DFT results

At the HSE06 ΔSCF on r²SCAN+rVV10 geometries level, a surface N atom (bonded to H and Si, and to Si of the adsorbate; donating an H bond to N; level with the adsorbate-free surface's top heavy atom) beside the adsorbed product of the step N-H* + SiH2(NEt2)2 → N-SiH2(NEt2)* + HNEt2 on β-Si3N4(0001) surface with 6.0 NH2 and 6.0 NH groups per nm² (coverage 0.67 per nm²) (remark: its lab check passed, but had no case like this; the product may have lower forms) shows a N 1s binding energy (referenced to the vacuum level of the adsorbate-free surface, calibrated to one measured line) of 401.42 eV and an E_B(N 1s) − E_B(substrate N 1s) of 0.98 eV.